DFT results

compound; case; theory; remark; binding energy (positive if bound) relative to interstitial H 5.2 Å into the amorphous Al2O3, Fermi level at the VBM of amorphous InGaZnO4 [eV]; binding energy versus interstitial H 5.2 Å into amorphous Al2O3, positive if bound, EF at the center of the a-InGaZnO4 band gap [eV]; energy to release H to an interstitial site 5.2 Å into amorphous Al2O3, Fermi level at the CBM of amorphous InGaZnO4 [eV]
lanthanum on the aluminum site with added hydrogen near the interface of a-Al2O3 on a-InGaZnO4; 1.1 Å deep in a-Al2O3, measured from interface 1; r2SCAN; "one site in one model; includes a wider rearrangement of the stack; not checked against measurements"; 0.45; 0.45; 0.45